Formula & Space group & Functional & Theoretical largest gap near EF [eV] & Theoretical occupied-unoccupied gap [eV] \\
\hline
Ga₂Al₄PAs₅ & P3m1 & PBEsol0 & 2.532 & 2.532 \\
ordered AlTe₀.₅Se₀.₅ & R3m & HSE06 & 1.542 & 1.542 \\